LaRh2Pt3 [Cmmm] by HSE12s → computed band-gap energy 0.0 eV
Na2TlPS4 [I-42m] by r2SCAN+SOC → formation energy -0.9 eV atom⁻¹
Ir-Pt compound IrPt₄ [I4/m, No. 87] by PET-OMat-S (machine-learned potential) → C44 90.72 GPa, Poisson's ratio (Voigt–Reuss–Hill average) 0.372, polycrystalline longitudinal elastic wave velocity vl 4.051 km/s, transverse elastic wave velocity in the polycrystal 1.828 km/s, Debye temperature from elastic wave velocities 246.7 K
Na₂AsPS₄ [P1, No. 1] by DFT-PBEsol → transverse elastic wave velocity in the polycrystal 1.855 km/s, Debye temperature from elastic wave velocities 218.0 K
zirconium vanadium iodide (ZrVI₆) [P3̄1m, No. 162] by rVV10 (remark: not the ground state) → net magnetization 0.4 μB per atom
Sr-Mg-Au-Al compound SrMgAu₂Al₂ [P3̄m1, No. 164] by HSEsol+SOC → computed band-gap energy 0.0 eV
lanthanum molybdenum tin carbide (LaMo₂Sn₂C) [P4/mmm, No. 123] by hybrid DFT (HSE06) → bulk modulus K 149 GPa
Mg₂HgSeTe₂ [Cm, No. 8] by DFT-PBEsol → average electron effective mass 0.12 m₀
Sc-Pt-Rh-Ga compound Sc₃PtRh₂Ga₃ [P6̄2m, No. 189] by PBEsol+DMFT → largest lasting magnetic moment of any d shell in the paramagnetic regime 0.006 Bohr magnetons, largest instantaneous d-shell moment m_inst 1.171 Bohr magnetons, m*/m_band 1.018
In₄AsP₃ [Cm, No. 8] by PET-OMat-S (machine-learned potential) → bulk modulus K 55 GPa
MgZn₂SeTe₂ [P3m1, No. 156], in the CdZn₂SeTe₂ lattice by hybrid DFT (HSE06) → computed band-gap energy 1.7 eV
hexagonal CsVCl3 [P63/mmc] by MACE-MPA-0 (machine-learned potential) (remark: not the ground state; without LO-TO splitting) → maximum zone-center phonon frequency (no LO-TO splitting) 252 cm^-1
Ra₂LaSbO₆ [R3̄, No. 148], in the Ra₂LaBiO₆ lattice by DFT (r2SCAN) (remark: doubtful) → lowest zone-centre optic mode frequency (negative when imaginary) 51.07 cm^-1, mean electronic dielectric constant ε∞ 4.063, static refractive index n(0) averaged over directions 2.016, birefringence (ne − no) -0.003
La-Pt-Al compound LaPt₃Al₂ [P6/mmm, No. 191] by DFT (r2SCAN) → V/N 18 Å³/atom
PtPbSeTe [Amm2] by rev-vdW-DF2 → formation energy -0.1 eV atom⁻¹
Zr-Ir-In compound ZrIr₂In [P4/mmm, No. 123] by hybrid DFT (HSE06) → computed band-gap energy 0.0 eV